First-principles data

| Compound | Space group | Functional | Result |
|---|---|---|---|
| MgCdZn2Se2S2 | Cm | PBEsol | formation enthalpy -0.82 eV atom⁻¹ |
| monoclinic Ru4 Sb1 Y3 | C2/m, No. 12 | r²SCAN | a 8.186 angstrom; unit cell dimension b 4.724 angstrom; cell length c 8.159 angstrom; theoretical density 8.851 g/cc; mean nearest-neighbor separation 2.780 angstrom; average distance between Sb and its 8 nearest neighbours 2.845 angstrom |